Computed values

crystal; symmetry; system; theory; remark; result
FePt2; I41/amd, No. 141; (001) slab, film thickness 5.7 Å; DFT-r2SCAN; -; surface energy γ 2.40 J/m2
Ti3PdAl2; Cmmm; (100) surface, 9.5 Å film; EAM (force field); -; surface energy γ 1.24 J/m2
ScCuOS; R-3m, No. 166; (11-20) slab, film thickness 3.6 Å; MACE-MPA-0+D3(BJ) (machine-learned potential); -; surface energy γ 1.06 J/m2
Sn3Ge7Si6; Cm, No. 8; -; DFT-HSE06; -; calculated gap between the highest occupied and lowest unoccupied levels 0.085 eV
Ca2Rh3Zn; R-3m, No. 166; Va_{Ca}^0, supercell of 24 atoms; DFT-HSE06; -; density of electronic states g(E) within roughly 0.4 eV on either side of the Fermi level 0.497 states/eV per atom
V2MnPd8; C2/m, No. 12; (100) slab, film thickness 13.2 Å; DFT-HSE06; -; largest atomic spin magnetic moment 4.518 μB
astatine; Cmce, No. 64; 2D sheet, 1 monolayer; HSE06+D3; -; calculated VBM–CBM gap 1.42 eV
Ta4Rh5; -; thin (100)-oriented layer, t_film ≈ 8 Å, surface ∥ parent {110}_cubic; MS-PBEl; -; WF 4.07 eV
Ni2AlSiGe2; P1; -; DFT-HSE06; -; heat of formation -0.36 eV/atom
Ag4In2SbAsSe8; Cm, No. 8; -; DFT-HSE06; -; calculated VBM–CBM gap 1.79 eV
YbMgGe; Pnma, No. 62; (100) slab, film thickness 10.8 Å; DFT-r2SCAN; -; WF 2.15 eV
PuRu; Pm-3m, No. 221; (110) slab, film thickness 9.4 Å; DFT-PBEsol; doubtful; "average distance from each atom to its closest neighbor 2.752 Å; extent of the slab's atomic coordinates along the surface normal 7.258 Å; shortest interatomic distance 2.632 Å"
Ba2Ga7Sn; P-4m2; -; DFT-r2SCAN; doubtful; density of electronic states g(E) within roughly 0.4 eV on either side of the Fermi level 0.279 states/eV per atom
BaIr; P63/mmc, No. 194; Va_{Ir}^0 (site 1 of 2), Ir-rich limit, 32-atom supercell; MACE-MPA-0 (machine-learned potential); -; defect formation enthalpy ΔHf 0.95 eV
Fe3Al2B2; Cmmm, No. 65; (110) slab, film thickness 14.2 Å; DFT-PBEsol; -; WF 4.72 eV
HfZrCSi; -; thin (110)-oriented layer, thickness ≈ 12 Å, indices referred to the ordered cell, Ge substituted for the outermost Si; DFT-r2SCAN; -; density of electronic states g(E) within roughly 0.2 eV on either side of the Fermi level 0.198 states/eV per atom